Computed values

| Formula | Space group | System | Functional | Remark | Result |
|---|---|---|---|---|---|
| intermetallic MnRuRhGa | R3m | - | hybrid DFT (HSE06) | - | density of states within about 0.4 eV of the Fermi level 0.310 states/eV per atom; largest spin moment on one atom 3.954 μB |
| ordered Ba2.5Sr0.5LaSn4 | I4/mmm | - | WC | - | density of states within about 0.4 eV of the Fermi level 0.698 states/eV per atom |
| LiMnIrO6 (lithium manganese iridium oxide) | P312 | - | vdW-DF2 | doubtful | density of states within about 0.4 eV of the Fermi level 0.549 states/eV per atom; spin polarisation near the Fermi level -4.03 %; largest spin moment on one atom 2.318 μB |
| WPb3S4Se4 | R3m | in the WSn3S4Se4 lattice | AM05 | - | density of states within about 0.4 eV of the Fermi level 0.543 states/eV per atom |
| NiGaSe2 | Pmn21 | - | SOGGA | - | density of states within about 0.4 eV of the Fermi level 0.624 states/eV per atom |
| intermetallic Co7Ni5 | Pmm2 | uniaxial strain ε = +1% along [001] | DFT (r2SCAN) | - | density of states within about 0.4 eV of the Fermi level 0.966 states/eV per atom; spin polarisation near the Fermi level -73.73 %; largest spin moment on one atom 1.903 μB |
| intermetallic NbMoCu2Al4 | C2 | - | hybrid DFT (HSE06) | - | density of states within about 0.4 eV of the Fermi level 0.432 states/eV per atom |
| Ni3GeSe2 | P63/mmc | on the lattice of Ni3GeTe2 | r2SCAN+D3(BJ) | - | density of states within about 0.4 eV of the Fermi level 0.694 states/eV per atom |